DFT results

PBE+D3 gives Al3As2Sb in I-4m2 (remark: doubtful) a direction-averaged optical dielectric constant of 10.57 and a n_avg (long-wavelength limit, mean over directions) of 3.252.
PBE predicts that NaCl-type AgI has a direction-averaged optical dielectric constant of 7.383, a n_avg (long-wavelength limit, mean over directions) of 2.717 and a signed birefringence (n_ε − n_ω) of 0.000. Experimentally, AgI (iodyrite, P63mc) has a size of the birefringence of 0.01 (single crystal, at 589 nm). Experimentally, AgI (phase not stated) has a refractive index of 2.21 (at 589 nm). Experimentally, AgI (zinc blende, F-43m) has an electronic permittivity of 4.72.
LDA predicts that GeSi11 in R3 (remark: doubtful) has a direction-averaged optical dielectric constant of 13.57.
PBEsol gives BTiN2Cl in I-4m2 (fixed BZrN2Cl cell) (remark: doubtful) a direction-averaged optical dielectric constant of 10.94 and a n_avg (long-wavelength limit, mean over directions) of 3.308.
PBE+D3(BJ) gives WMoS3Se in P3m1 ((0001) plane strained biaxially by +3%, remaining dimensions unchanged) (remark: doubtful) a direction-averaged optical dielectric constant of 12.84 and a n_avg (long-wavelength limit, mean over directions) of 3.584.
PBE gives CSi9 in I-4 (remark: doubtful) a direction-averaged optical dielectric constant of 13.56 and a n_avg (long-wavelength limit, mean over directions) of 3.683.
PBEsol predicts that In2Te5 in I4/m (remark: doubtful) has a direction-averaged optical dielectric constant of 16.61 and a n_avg (long-wavelength limit, mean over directions) of 4.076.
PBEsol gives Al3PAsSb in Cm (biaxial ε_∥ = +4.5%, (001) plane) (remark: doubtful) a direction-averaged optical dielectric constant of 10.80.
PBE gives TiSi2C3 in I-4m2 (remark: doubtful) a direction-averaged optical dielectric constant of 10.81.
PBEsol gives AlGaAs2 in P-4m2 (biaxial ε_∥ = +1.6%, (001) plane) (remark: doubtful) a direction-averaged optical dielectric constant of 12.05 and a n_avg (long-wavelength limit, mean over directions) of 3.472.
PBEsol gives zincblende MgS a direction-averaged optical dielectric constant of 4.149, a n_avg (long-wavelength limit, mean over directions) of 2.037 and a signed birefringence (n_ε − n_ω) of 0.000. Measurements on MgS (B1, Fm-3m) find a refractive index of 2.271 (at 589 nm). Measurements on MgS (rock-salt, Fm-3m) find an electronic permittivity of 5.11.
PBEsol predicts that ZrSiC2 in P3m1 (remark: doubtful) has a direction-averaged optical dielectric constant of 13.59 and a n_avg (long-wavelength limit, mean over directions) of 3.686.
PBEsol gives ScInAlGaN4 in P2/m (remark: doubtful) a direction-averaged optical dielectric constant of 8.724.
PBE gives zinc-blende AlAs a direction-averaged optical dielectric constant of 9.563, a n_avg (long-wavelength limit, mean over directions) of 3.092 and a signed birefringence (n_ε − n_ω) of 0.000. In experiments on it, the electronic permittivity is 8.16 (300 K) and the refractive index is 3.2 (zincblende, 298 K).
PBE gives CaTiO3 in P4mm (fixed PbTiO3 cell) a direction-averaged optical dielectric constant of 5.325, a n_avg (long-wavelength limit, mean over directions) of 2.308 and a signed birefringence (n_ε − n_ω) of -0.124. As measured, unstrained CaTiO3 (Pnma) has an electronic permittivity of 6 (from n squared). As measured, unstrained CaTiO3 (perovskite, Pnma) has a refractive index of 2.34 (natural mineral) and a size of the birefringence of 0.017 (at 589 nm).
PBEsol gives ZnTe in P63mc (remark: doubtful) a direction-averaged optical dielectric constant of 9.010 and a n_avg (long-wavelength limit, mean over directions) of 3.002. In the lab, ZnTe (cubic, point group -43m, F-43m) shows a refractive index of 3.01 (single crystal, at 616 nm). In the lab, ZnTe (sphalerite, F-43m) shows an electronic permittivity of 7.28.